Calculated properties

* wurtzite AlN [P6$_3$mc, no. 186], neutral aluminum vacancy (VAl), supercell size: 36 atoms: HSE06@PBE calculated largest energy gap near the Fermi level 3.208 eV, calculated energy of the lowest unoccupied state relative to the highest occupied state 0.858 eV, largest on-site spin moment 0.221 μ_B [measured: undoped AlN (adamantine, P63mc): band gap = 6.2 eV (300 K)]
* GaAl3N4 [P3m1], neutral Al vacancy (site 1 of 3), 32-atom cell: DFT (LDA) (remark: doubtful: the moment doesn't fit the electron count, so bands are partly filled on this k-mesh) M$_{tot}$ per cell 1.625 μ_B, largest on-site spin moment 0.365 μ_B
* Na$_3$P$_2$NO$_6$ [Imm2, no. 44]: DFT-PBEsol formation energy per atom -1.5 eV per atom
* SrZrO2 [R3m], (11-20) surface, 5.5 Å film: hybrid DFT (HSE06) CBM depth below vacuum 2.4 eV
* Ga$_2$InScO$_6$ [R3, no. 146], substitutional lead on the indium site (PbIn), 1 out of 4: vdW-DF2 (remark: doubtful: it includes the strain energy of another functional's geometry) substitutional energy 2.2 eV
* Al2TeSe, As substituting for Se in a sheet, 1 in 9: PBE0@PBE (remark: doubtful) E$_{vac}$ − E$_{VBM}$ 5.9 eV
* wurtzite GeC, (10$\bar{1}$0) surface plane, 11.2 Å slab, dangling bonds saturated with H: DFT (LDA) calculated min. direct gap 2.590 eV
* HfNb$_3$O$_8$ [Immm, no. 71]: DFT-PBEsol formation energy per atom -2.8 eV per atom